Calculated properties

TM predicts that a neutral Hf-on-Ru antisite in HfRu3C (Pm-3m) (40-atom cell, from the pure elements) (remark: doubtful: it includes the strain energy of another functional's geometry) has a formation energy of 1.04 eV.